Calculated properties

DFT (PBEsol) run on SrMgCu2 intermetallic [R3m, no. 160] finished: density of states within about 0.2 eV of the Fermi level = 0.482 states/eV per atom, mean Fermi velocity = 5.960 10⁵ m/s, shear modulus (Hill average) = 18.20 GPa, Young's modulus (Hill average) = 47.32 GPa, elastic constant C11 = 86.32 GPa, elastic constant C12 = 38.88 GPa
DFT (PBEsol) run on La2AsTe [R3m, no. 160] finished: resistivity at 300 K = 57.1 μΩ cm
PBEsol+SOC run on Zn2Co2N [P4/mmm] finished: density of states within about 0.4 eV of the Fermi level = 0.682 states/eV per atom, largest spin moment on one atom = 0.613 μB, largest orbital moment on one atom, in size = 0.006 μB
DFT (PBEsol) run on strontium bismuth antimonide Sr2BiSb2 [Immm, no. 71] finished: volume = 32.4 Å³ per atom
hybrid DFT (HSE06) run on BaC2N2S2 [C2/c, no. 15] finished: computed band gap = 5.15 eV
DFT (PBEsol) run on LiAg3Ge2O6 [P21, no. 4] finished: shear modulus (Hill average) = 19.79 GPa, Young's modulus (Hill average) = 54.80 GPa, highest zone-centre vibration of the computed cell = 778.3 cm⁻¹, Poisson's ratio (Hill average) = 0.384, longitudinal speed of sound in a polycrystal = 4.207 km/s, transverse speed of sound in a polycrystal = 1.823 km/s
hybrid DFT (HSE06) run on AlB2-type ZrB2 [P6/mmm, no. 191] finished: formation energy = -1.11 eV per atom [lab value: formation enthalpy -322.6 kJ/mol, or -1.115 eV/atom (C32, 298 K)]
WC run on MgZn3Se3Te [P3m1, no. 156] (remark: without LO-TO splitting) finished: highest zone-center phonon frequency = 303 cm⁻¹